According to DFT-PBEsol, monoclinic Sc$_{2}$AlGaO$_{6}$ in Cm (remark: doubtful: it includes the strain energy of another functional's geometry) has an energy relative to the composition-weighted average of ScAlO$_{3}$ and ScGaO$_{3}$ in their Cm forms of -9.970 meV atom⁻¹.